Crystal	Space group	Case	Method	Remark	Result
orthorhombic Ti₂N₂ClBr	Pmm2	substitutional Te impurity at the Br site, 1 of 4 replaced	PBE+D3(BJ)	doubtful: the moment doesn't fit the electron count, so bands are partly filled on this k-mesh	net spin moment of the cell 0.516 μB; largest spin moment on one atom 0.151 μB
TiSiC2	P3m1	Bi substituting for Si (site 1 of 3), 16.7% Bi	PBEsol	-	lattice constant a 3.231 Å; lattice constant c 16.39 Å; mean distance from the doped site to its 4 nearest neighbours 2.343 Å; change in volume per atom 6.451 %
orthorhombic Bi₂ZnSr₂	Ibam	substitutional La impurity at the Sr site, 12.5% La doping	PBE	-	lattice constant a 7.027 Å; lattice constant b 13.91 Å; lattice constant c 6.962 Å; mean distance from the doped site to its 8 nearest neighbours 3.381 Å; change in volume per atom -1.145 %
rhombohedral CrAgS₂	R3m	(112̄0) face, 5.3 Å slab	MACE-MPA-0 (machine-learned potential)	-	surface energy 0.50 J/m2
As4SeS	P3m1	Br substituting for Se (site 2 of 2), 1 in 6	rev-vdW-DF2	-	lattice constant a 3.716 Å; lattice constant c 21.83 Å; mean distance from the doped site to its 3 nearest neighbours 2.917 Å; change in volume per atom 1.583 %
trigonal MoSSe	P3m1	-	PBE+D3(BJ)	-	energy of formation -0.84 eV/atom
tetragonal PtAg	P4/mmm	-	r2SCAN	-	shear modulus (Hill average) 42.83 GPa; Young's modulus (Hill average) 118.7 GPa; Poisson's ratio (Hill average) 0.386; longitudinal speed of sound in a polycrystal 3.850 km/s; transverse speed of sound in a polycrystal 1.661 km/s; elastic Debye temperature 220.8 K
monoclinic InCsTe₃	P2₁/c	(010) face, 13.3 Å slab	PBEsol	-	surface energy 0.10 J/m2
monoclinic SnMg₂SiN₄	Pc	-	PBEsol	-	mean electron mass 0.27 m_e
tetragonal Al₂CuRh	P4/mmm	neutral Rh antisite on the Cu site, supercell of 32 atoms	PBE	-	mean outward shift of the defect site's first shell of neighbours 0.001 Å; largest shift of a host atom 0.009 Å
hexagonal MoZrS₄	P6̄m2	-	GFN1-xTB (tight binding)	doubtful: it relaxed to a cell whose proportions differ from the given one's by over 8%	density of states within about 0.4 eV of the Fermi level 0.203 states/eV per atom; shear modulus (Hill average) 20.17 GPa; Young's modulus (Hill average) 53.72 GPa; elastic constant C11 128.0 GPa; elastic constant C12 54.68 GPa; elastic constant C13 17.07 GPa
GaSe	-	2D sheet	PBEsol	-	ionization energy 5.87 eV
rhombohedral Al₃InO₆	R3	neutral vacant In site, supercell of 40 atoms	PBEsol	-	net spin moment of the cell 3 μB; largest spin moment on one atom 0.413 μB
TiMoCo6	P-6m2	neutral Co vacancy (site 1 of 2), 24-atom cell, from the pure elements	SevenNet-0 (machine-learned potential)	-	defect formation energy 1.49 eV
WMoS3Se	P3m1	neutral Se-on-S antisite (site 3 of 3), 24-atom cell, from the pure elements	PET-OMAD-S (machine-learned potential)	doubtful: it includes the strain energy of another functional's geometry	defect formation energy 0.42 eV
Ge3Si	P3m1	(11-20) surface, 9.9 Å film, hydrogen-capped	HSE06	-	ionization energy 4.92 eV